Simulation summary

Q: What does DFT-PBEsol give for a Hf_Zr center in Mo3Zr3N4 in R32 (1 out of 12)?
A: The density of states within about 0.4 eV of the Fermi level is 0.498 states/eV per atom.